Q: What does LAK on r2SCAN geometries give for an O atom (bonded to 1 In and 3 Zn; 2.96 Å from the defect) at an O vacancy holding one H (charge +1; as H on metal; the missing O was bonded to 2 In and 1 Zn; nearest metals Zn at 1.8 Å, In at 2.0 Å, In at 2.3 Å, In at 3.2 Å and Zn at 3.5 Å) in amorphous indium zinc oxide with an atomic In:Zn ratio of 1:2 (remark: such values missed their lab check; a learned potential made the glass)?
A: The ¹⁷O quadrupolar coupling constant C_Q is 2.72 MHz.

Task: estimate the harmonic transition-state theory on RPBE//rev-vdW-DF2 result for the reaction Rh(CH2CHCHCH2)(Cp)* → Rh(cyclo[CCHCHCHCH])(CH2CHCHCH2)* + H* on Rh(211) precovered with 11.2 H per nm² (in-plane cell area 1.78 nm²) (remark: may be too fast, as any rise to the separated fragments isn't counted).
Answer: log10 of the forward rate constant in s⁻¹ at 200 °C 7.3, log10 of the forward rate constant in s⁻¹ at 300 °C 8.3, log10 of the forward rate constant in s⁻¹ at 400 °C 9.0 and log10(reaction probability per collision from the gas) at 300 °C, site blocking by the layer ignored -9.8

Task: estimate the r2SCAN with HSE06 band edges result for a vanadium-for-Ba substitution in tetragonal barium titanate (remark: the perfect host is probably unstable at 0 K; this method missed its lab check).
Answer: highest stable charge state 3 e and lowest stable defect charge state 0.00 e

Q: What does TASK give for In_Hf defect near the interface between amorphous HfO2 and the amorphous In3GaZn2O8 beneath it (1.2 Å from interface 2 in a-HfO2, coordinated by 6 O) (remark: one site in one model; involves a charge at which the stack's own anions bond to each other; the same calculation in HSE06 missed its lab check)?
A: The (+1/-1) charge transition level above the a-In3GaZn2O8 VBM is 0.24 eV.

Task: estimate the RPBE//rev-vdW-DF2 result for the reaction C2* → 2 C* on Al/Cu-terminated θ-CuAl2(101) (remark: not checked against measurements; the surface itself rearranges).
Answer: ΔE_rxn (species adsorbed separately) 0.11 eV

Task: estimate the r2SCAN ΔSCF on r2SCAN+rVV10 geometries result for an N atom (in C12H31MoN4; bonded to H, 2 C and Mo; donating an H bond to O) of reacted Mo(NtBu)2(NMe2)2 (turned into C12H31MoN4 (with H from the slab, on O)) on non-crystalline Al2O3 carrying 7.2 OH per nm² of surface (coverage 0.45 × 10¹⁴ cm⁻²) (remark: not checked against measurements; one small patch, and a learned potential made the glass; the surface is metastable, as it has a lower form; other products may be lower).
Answer: N 1s XPS binding-energy shift relative to N bonded to 2 C and Mo in gaseous (tBuN)2(Me2N)2Mo 1.98 eV, initial-state part of the N 1s shift (relative to N bonded to 2 C and Mo in gaseous Mo(NtBu)2(NMe2)2) 2.11 eV and final-state (screening) part of the N 1s shift (relative to N bonded to 2 C and Mo in gaseous Mo(NtBu)2(NMe2)2) -0.13 eV

Q: What does r2SCAN with HSE06 band edges give for the Al(Nb) defect in zeta-niobium pentoxide (remark: the host's gap is unsure; the carriers probably lie mostly on the host's atoms)?
A: The transition level (0/2-) above E_v is 1.21 eV and the transition level (0/2-) below E_c is 2.85 eV.

Task: estimate the DD-PBE0 result for hydrogen interstitial (H_i) in a-In-Ga-Zn-O with In:Ga:Zn = 2:2:1 (simulation cell of 168 atoms, sample ID 6, Fermi level at the conduction band bottom, energies vs. ½H2) (remark: a learned potential made the glass; not checked against measurements; includes a lasting rearrangement of the glass).
Answer: ΔE_f of OH adjacent to two trapped electrons at its lowest-energy site (q = -1) -0.47 eV

Q: What does RPBE//rev-vdW-DF2 give for AlH2* → AlH* + H* on the Al-terminated NiAl(100) surface?
A: The forward activation barrier from the adsorbed reactant is 0.41 eV.

Task: estimate the HISS result for C on O's site in HfO2 (space group Pca21) (on the O site with 4 Hf neighbours at a mean 2.18 Å, net spin 0 μB at charge +2 and 1 μB at charge +1, in a metastable form at charge +2) (remark: this method missed its lab check).
Answer: double donor level (2+/+) above E_v 3.21 eV and double donor level (2+/+) below E_c 3.76 eV

Q: What does r2SCAN+rVV10 on rescaled rev-vdW-DF2 geometries give for H in place of one W atom 1.2 Å below the Si-terminated tetragonal WSi2(112) surface (H sits at the side of the vacancy, whose formation is included) (remark: the same calculation in rev-vdW-DF2 missed its lab check on pure metals; metastable, as the impurity lies lower away from the site)?
A: The substitution energy of H for W, H from gaseous ½ H2, W returned to solid W is 2.88 eV and the energy change on moving the impurity to this site from an equivalent site 5.1 Å below the surface is -0.71 eV.

Q: What does r2SCAN give for an O atom (bonded to 1 In and 2 Ga; to 1 In, 1 Ga and 1 Zn without the defect; 3.60 Å from the defect) at an O vacancy with one H 3.5 Å away (charge -1; as H on metal; the missing O was bonded to 1 Ga and 3 Zn; the metals nearest to the vacant site are Zn at 1.5 Å, Ga at 1.7 Å, Zn at 2.0 Å, In at 3.3 Å and Ga at 3.5 Å) in amorphous indium gallium zinc oxide with an atomic ratio of In:Ga:Zn = 3:2:1 (remark: such values missed their lab check; a learned potential made the glass; metals trap two of the electrons, and in HSE06 such forms are almost never as stable as charge +1)?
A: The ¹⁷O quadrupolar coupling constant C_Q is 4.72 MHz and the EFG asymmetry parameter η is 0.32.

Task: estimate the r2SCAN on HSE06 geometries result for the Se(Si)–Ge(Si) center in silicon-I (charge +1, spin 1/2, about C3v symmetry, nucleus: Si with 4 Si at 2.35 to 2.36 Å, 5.78 Å from the atom with the most spin, mean of 3 alike) (remark: probably depends on the cell's size; the isotropic part lacks core polarization).
Answer: A_iso(²⁹Si) -16.3 MHz and anisotropic HF interaction constant b for ²⁹Si (defined by A∥ = a + 2b) -0.58 MHz

Q: What does r2SCAN+rVV10 give for a substrate-free TiO2 film (tetragonal rutile, P42/mnm) with (100) orientation and 6 layers of cations (cell: 2×2, cell area: 54 Å², HF uptake: 5 per face per cell) (remark: not checked against measurements)?
A: The surface relaxation of the metal-layer spacing d_1,2 compared with the bulk crystal (first layer outermost, mean of both surfaces) is 0.1 %, the surface relaxation of the metal-layer spacing d_2,3 compared with the bulk crystal (first layer outermost, mean of both surfaces) is 0.7 % and the surface relaxation of the metal-layer spacing d_3,4 compared with the bulk crystal (first layer outermost, mean of both surfaces) is 0.0 %.

Task: estimate the RPBE on r2SCAN geometries result for Pt migration by the vacancy mechanism in NbN (space group P-6m2) (on Nb's site, paired with a vacancy of Nb) (remark: not checked against measurements; activation energies built on it missed their lab check).
Answer: E_m in the (001) plane 2.99 eV, upper-bound activation energy for migration in three dimensions 3.58 eV and peak energy of the highest impurity–vacancy exchange step, measured from the most strongly bound impurity–vacancy pair 2.69 eV

Q: What does r2SCAN give for heavily doped CdTe (F-43m) with 6.25% substitution of Te by Sb ([Sb] = 9.0×10²⁰ cm⁻³) (neutral dopant repeated periodically, cell clamped at the dopant-free r2SCAN+rVV10 lattice, SO coupling ignored) (remark: not checked against measurements)?
A: The penetration of the Fermi level into the valence band is 0.152 eV and the conduction band minimum relative to the Fermi level is 1.250 eV.

Q: What does PBE0-D3(BJ)//ωB97X-D3(BJ) give for the pre-reactive complex for the protonolysis reaction Nb(CH3)3Cl2 + HCOOH → Nb(HCOO)(CH3)3Cl + HCl in the gas phase (singlet state) (remark: not checked against measurements)?
A: The ΔH(298 K) relative to separated reactants is -29.3 kJ/mol.

Task: estimate the rev-vdW-DF2 result for the reaction Ru(hfac)2(CO)2* → Ru(hfac)2(CO)* + CO* on Ru(0001) precovered with 3.8 CO per nm² (1.59 nm² cell, hfac: hexafluoroacetylacetonate) (remark: this method missed its lab check on clean surfaces' barriers).
Answer: forward activation barrier from the adsorbed reactant 0.25 eV and transition-state energy relative to that on the clean surface, both referenced to the gas phase 0.32 eV

Q: What does PBEsol give for randomly placed interstitial O atoms in Mo3Si (space group Pm-3n) (12.0 per 100 lattice sites) (remark: the interstitials may not be on their most stable site)?
A: The shortest O–O distance is 2.32 Å, the minimum O–Si nearest-neighbor distance is 1.68 Å, the minimum O–Mo nearest-neighbor distance is 1.99 Å, the shortest Si–Si distance is 3.67 Å, the minimum Si–Mo nearest-neighbor distance is 2.46 Å and the shortest Mo–Mo distance is 2.27 Å.

Task: estimate the rev-vdW-DF2 result for the loss of one F atom from adsorbed HfF2 to the Hf/N-terminated HfN(100) surface, leaving HfF* and F* (remark: this method missed its lab check).
Answer: forward activation barrier from the adsorbed reactant 1.78 eV

Task: estimate the r2SCAN+rVV10 on r2SCAN geometries result for interstitial Ni in amorphous TiSi2O6 (for q = 0, averaged over cells with only the lowest-energy site of each counted) (remark: not checked against measurements; a learned potential made the glass; an electronic state is unsure).
Answer: formation energy in the Ni-rich limit (bulk Ni reference) 1.49 eV and E_sol (ref. free Ni atom) -3.35 eV

Task: estimate the HISS result for the H interstitial near the interfaces of a HfO2/SiO2/Si(110) gate stack (3.4 Å into the Si from interface 1, the upper (110) face of Si against SiO2, bonded to 2 Si at charge +1, bonded to 1 Si at charge -1) (remark: one site in one model; a metastable level in HSE06; the same calculation in HSE06 missed its lab check).
Answer: +1/0 CTL with respect to the VBM of Si 1.11 eV

Q: What does B3LYP-D4/C-PCM give for the aqueous cleavage of the Si-Ge bond of SiH2(GeH3)-GeH3 (a cluster model of SiGe) by water (6 further explicit waters, in pure water, associative path) (remark: this method missed its lab check; ωB97M-V's barriers for Ge and SiGe are far above those from measured etch rates)?
A: The Gibbs free energy rise ΔG (25 °C, between the two barrier-defining points of ωB97M-V) is 114.4 kJ/mol.

Q: What does r2SCAN with semicore states give for a Ga atom (bonded to 4 O at 1.84 to 1.92 Å) (the higher in coupling of 2 such) in amorphous indium gallium zinc oxide with an atomic ratio of In:Ga:Zn = 2:3:1 (no defects, quench #7) (remark: such values missed their lab check; a learned potential made the glass; the sign means little, as η is near 1)?
A: The ⁷¹Ga NMR quadrupolar coupling parameter C_Q is 20.5 MHz.